{"formula": "LuBiV₂O₈", "sg": "I-4m2", "xc": "r2SCAN with spin-orbit coupling", "VB-edge spin splitting Δv from r2SCAN [meV]": 20, "spin splitting at the bottom of the conduction band with the r2SCAN meta-GGA [meV]": 0.000, "r2SCAN Rashba coefficient αR at the CBM [eV Å]": 0.01, "valence-band-edge valley splitting calculated with r²SCAN [meV]": 20}
{"formula": "PbHfO₃", "sg": "R3c", "xc": "r2SCAN with spin-orbit coupling", "VB-edge spin splitting Δv from r2SCAN [meV]": 11, "Rashba spin-orbit coupling strength at the top of the valence band in r2SCAN [eV Å]": 0.25, "proportion of spin along one axis at the top of the valence band (r2SCAN meta-GGA) [%]": 85, "overall proportion of VBM spin polarization along one axis from r2SCAN [%]": 50, "spin splitting at the bottom of the conduction band with the r2SCAN meta-GGA [meV]": 15}
{"formula": "Cs₂AuO₂I", "sg": "P2₁/m", "xc": "r2SCAN with spin-orbit coupling", "VB-edge spin splitting Δv from r2SCAN [meV]": 0.000, "Rashba spin-orbit coupling strength at the top of the valence band in r2SCAN [eV Å]": 0.00, "spin splitting at the bottom of the conduction band with the r2SCAN meta-GGA [meV]": 0.000, "r2SCAN Rashba coefficient αR at the CBM [eV Å]": 0.00, "valence-band-edge valley splitting calculated with r²SCAN [meV]": 0.000}
{"formula": "Zn₂GaZr₂N₅", "sg": "R3m", "xc": "r2SCAN with spin-orbit coupling", "VB-edge spin splitting Δv from r2SCAN [meV]": 0.000, "Rashba spin-orbit coupling strength at the top of the valence band in r2SCAN [eV Å]": 0.01, "spin splitting at the bottom of the conduction band with the r2SCAN meta-GGA [meV]": 0.000, "r2SCAN Rashba coefficient αR at the CBM [eV Å]": 0.04, "valence-band-edge valley splitting calculated with r²SCAN [meV]": 0.000}
{"formula": "CsBaBi", "sg": "Pnma", "xc": "r2SCAN with spin-orbit coupling", "VB-edge spin splitting Δv from r2SCAN [meV]": 0.000, "Rashba spin-orbit coupling strength at the top of the valence band in r2SCAN [eV Å]": 0.00, "spin splitting at the bottom of the conduction band with the r2SCAN meta-GGA [meV]": 0.000, "r2SCAN Rashba coefficient αR at the CBM [eV Å]": 0.00, "valence-band-edge valley splitting calculated with r²SCAN [meV]": 0.000}
{"formula": "Tl₂HgSe₄", "sg": "Cmc2₁", "xc": "r2SCAN with spin-orbit coupling", "VB-edge spin splitting Δv from r2SCAN [meV]": 33, "Rashba spin-orbit coupling strength at the top of the valence band in r2SCAN [eV Å]": 0.92, "proportion of spin along one axis at the top of the valence band (r2SCAN meta-GGA) [%]": 84, "overall proportion of VBM spin polarization along one axis from r2SCAN [%]": 72, "spin splitting at the bottom of the conduction band with the r2SCAN meta-GGA [meV]": 12}
{"formula": "PbS2O7", "sg": "P-1", "xc": "r2SCAN with spin-orbit coupling", "VB-edge spin splitting Δv from r2SCAN [meV]": 0.000, "Rashba spin-orbit coupling strength at the top of the valence band in r2SCAN [eV Å]": 0.00, "spin splitting at the bottom of the conduction band with the r2SCAN meta-GGA [meV]": 0.000, "r2SCAN Rashba coefficient αR at the CBM [eV Å]": 0.00, "valence-band-edge valley splitting calculated with r²SCAN [meV]": 0.000}
{"formula": "BiTeI", "sg": "Pnma", "xc": "r2SCAN with spin-orbit coupling", "VB-edge spin splitting Δv from r2SCAN [meV]": 0.000, "Rashba spin-orbit coupling strength at the top of the valence band in r2SCAN [eV Å]": 0.00, "spin splitting at the bottom of the conduction band with the r2SCAN meta-GGA [meV]": 0.000, "r2SCAN Rashba coefficient αR at the CBM [eV Å]": 0.00, "valence-band-edge valley splitting calculated with r²SCAN [meV]": 0.000}
{"formula": "HfTiS₆", "sg": "Pm", "xc": "r2SCAN with spin-orbit coupling", "VB-edge spin splitting Δv from r2SCAN [meV]": 8, "spin splitting at the bottom of the conduction band with the r2SCAN meta-GGA [meV]": 0.000, "r2SCAN Rashba coefficient αR at the CBM [eV Å]": 0.03, "valence-band-edge valley splitting calculated with r²SCAN [meV]": 8}
{"formula": "LiBaBi", "sg": "P6₃/mmc", "xc": "r2SCAN with spin-orbit coupling", "VB-edge spin splitting Δv from r2SCAN [meV]": 0.000, "Rashba spin-orbit coupling strength at the top of the valence band in r2SCAN [eV Å]": 0.00, "spin splitting at the bottom of the conduction band with the r2SCAN meta-GGA [meV]": 0.000, "r2SCAN Rashba coefficient αR at the CBM [eV Å]": 0.00, "valence-band-edge valley splitting calculated with r²SCAN [meV]": 0.000}
{"formula": "K2W3Mo3Se6", "sg": "P-6", "xc": "r2SCAN with spin-orbit coupling", "VB-edge spin splitting Δv from r2SCAN [meV]": 5, "spin splitting at the bottom of the conduction band with the r2SCAN meta-GGA [meV]": 4, "valence-band-edge valley splitting calculated with r²SCAN [meV]": 5}
{"formula": "LiCuThSe₃", "sg": "Cmcm", "xc": "r2SCAN with spin-orbit coupling", "VB-edge spin splitting Δv from r2SCAN [meV]": 0.000, "Rashba spin-orbit coupling strength at the top of the valence band in r2SCAN [eV Å]": 0.00, "spin splitting at the bottom of the conduction band with the r2SCAN meta-GGA [meV]": 0.000, "r2SCAN Rashba coefficient αR at the CBM [eV Å]": 0.00, "valence-band-edge valley splitting calculated with r²SCAN [meV]": 0.000}
{"formula": "PaIrSn", "sg": "F-43m", "xc": "r2SCAN with spin-orbit coupling", "VB-edge spin splitting Δv from r2SCAN [meV]": 375, "spin splitting at the bottom of the conduction band with the r2SCAN meta-GGA [meV]": 0.000, "r2SCAN Rashba coefficient αR at the CBM [eV Å]": 0.00, "valence-band-edge valley splitting calculated with r²SCAN [meV]": 375}
{"formula": "CsLu₂BiSe₆", "sg": "Cm", "xc": "r2SCAN with spin-orbit coupling", "VB-edge spin splitting Δv from r2SCAN [meV]": 12, "spin splitting at the bottom of the conduction band with the r2SCAN meta-GGA [meV]": 0.000, "r2SCAN Rashba coefficient αR at the CBM [eV Å]": 0.06, "fraction of the CBM spin texture along a single axis (r2SCAN) [%]": 81, "overall proportion of CBM spin polarization along one axis from r2SCAN [%]": 81}
{"formula": "Na₅Tl₂Cl₇", "sg": "Cmmm", "xc": "r2SCAN with spin-orbit coupling", "VB-edge spin splitting Δv from r2SCAN [meV]": 0.000, "Rashba spin-orbit coupling strength at the top of the valence band in r2SCAN [eV Å]": 0.00, "spin splitting at the bottom of the conduction band with the r2SCAN meta-GGA [meV]": 0.000, "r2SCAN Rashba coefficient αR at the CBM [eV Å]": 0.00, "valence-band-edge valley splitting calculated with r²SCAN [meV]": 0.000}
{"formula": "IrSeBr", "sg": "R-3", "xc": "r2SCAN with spin-orbit coupling", "VB-edge spin splitting Δv from r2SCAN [meV]": 0.000, "Rashba spin-orbit coupling strength at the top of the valence band in r2SCAN [eV Å]": 0.00, "spin splitting at the bottom of the conduction band with the r2SCAN meta-GGA [meV]": 0.000, "r2SCAN Rashba coefficient αR at the CBM [eV Å]": 0.00, "valence-band-edge valley splitting calculated with r²SCAN [meV]": 0.000}
{"formula": "RbNaPtAs2", "sg": "Cmme", "xc": "r2SCAN with spin-orbit coupling", "VB-edge spin splitting Δv from r2SCAN [meV]": 0.000, "Rashba spin-orbit coupling strength at the top of the valence band in r2SCAN [eV Å]": 0.00, "spin splitting at the bottom of the conduction band with the r2SCAN meta-GGA [meV]": 0.000, "r2SCAN Rashba coefficient αR at the CBM [eV Å]": 0.00, "valence-band-edge valley splitting calculated with r²SCAN [meV]": 0.000}
{"formula": "SrWO₄", "sg": "I4₁/amd", "xc": "r2SCAN with spin-orbit coupling", "VB-edge spin splitting Δv from r2SCAN [meV]": 0.000, "Rashba spin-orbit coupling strength at the top of the valence band in r2SCAN [eV Å]": 0.00, "spin splitting at the bottom of the conduction band with the r2SCAN meta-GGA [meV]": 0.000, "r2SCAN Rashba coefficient αR at the CBM [eV Å]": 0.00, "valence-band-edge valley splitting calculated with r²SCAN [meV]": 0.000}
{"formula": "Rb₄SnSbI₃", "sg": "P3m1", "xc": "r2SCAN with spin-orbit coupling", "VB-edge spin splitting Δv from r2SCAN [meV]": 161, "spin splitting at the bottom of the conduction band with the r2SCAN meta-GGA [meV]": 35, "r2SCAN Rashba coefficient αR at the CBM [eV Å]": 0.85, "fraction of the CBM spin texture along a single axis (r2SCAN) [%]": 50, "overall proportion of CBM spin polarization along one axis from r2SCAN [%]": 50}
{"formula": "rhombohedral KIO₃", "xc": "r2SCAN with spin-orbit coupling", "VB-edge spin splitting Δv from r2SCAN [meV]": 73, "Rashba spin-orbit coupling strength at the top of the valence band in r2SCAN [eV Å]": 0.60, "proportion of spin along one axis at the top of the valence band (r2SCAN meta-GGA) [%]": 50, "overall proportion of VBM spin polarization along one axis from r2SCAN [%]": 50, "spin splitting at the bottom of the conduction band with the r2SCAN meta-GGA [meV]": 97}
{"formula": "Pb₂AlBr₇", "sg": "P1", "xc": "r2SCAN with spin-orbit coupling", "VB-edge spin splitting Δv from r2SCAN [meV]": 140, "Rashba spin-orbit coupling strength at the top of the valence band in r2SCAN [eV Å]": 0.79, "proportion of spin along one axis at the top of the valence band (r2SCAN meta-GGA) [%]": 100, "overall proportion of VBM spin polarization along one axis from r2SCAN [%]": 97, "spin splitting at the bottom of the conduction band with the r2SCAN meta-GGA [meV]": 356}
{"formula": "ReIrGa₂Al₂", "sg": "F222", "xc": "r2SCAN with spin-orbit coupling", "VB-edge spin splitting Δv from r2SCAN [meV]": 1, "Rashba spin-orbit coupling strength at the top of the valence band in r2SCAN [eV Å]": 0.12, "proportion of spin along one axis at the top of the valence band (r2SCAN meta-GGA) [%]": 56, "overall proportion of VBM spin polarization along one axis from r2SCAN [%]": 56, "spin splitting at the bottom of the conduction band with the r2SCAN meta-GGA [meV]": 74}